1T-NbSe2 (P-3m1), Zr dopant on a Nb site (Zr_{Nb}), 11.1% Zr
functional: DFT-HSE06
density of states within about 0.4 eV of the Fermi energy: 0.447 states/eV per atom

Sc6RuTeSe (P-6)
functional: DFT-HSE06
density of states within about 0.4 eV of the Fermi energy: 0.656 states/eV per atom